| formula | space group | functional | current spin polarisation P [%] |
|---|---|---|---|
| monoclinic Na<sub>3</sub>MnPu<sub>2</sub>Se<sub>6</sub> | C2/m | r2SCAN+rVV10 | 100 |
| hexagonal RbCr<sub>3</sub>F<sub>9</sub> | P6/mmm | r2SCAN+U | 100 |
| Li2YbNb2O7 | Imm2 | DFT (r2SCAN) | 19 |
| rhombohedral K<sub>2</sub>LiNiCl<sub>6</sub> | R-3m | r2SCAN+U | 100 |
| orthorhombic GaCr<sub>2</sub>V<sub>2</sub>Se<sub>8</sub> | Imm2 | DFT (r2SCAN) | 86 |
| monoclinic Ba<sub>5</sub>VN<sub>5</sub> | C2/m | r2SCAN+rVV10 | 98 |
| tetragonal Sr<sub>3</sub>TiRuO<sub>7</sub> | I4mm | DFT (r2SCAN) | -100 |
| orthorhombic CuMg<sub>14</sub>FeO<sub>16</sub> | Pmmm | r2SCAN+U | 50 |
| tetragonal CuNiIO<sub>6</sub> | P4<sub>2</sub>nm | DFT (r2SCAN) | 100 |
| orthorhombic RbNiUSe<sub>3</sub> | Cmcm | r2SCAN+rVV10 | 100 |
| hexagonal Na<sub>5</sub>V<sub>3</sub>Cl<sub>12</sub> | P-62m | r2SCAN+U | 100 |
| Rb4CaPu3O8 | R-3m | r2SCAN+U | 100 |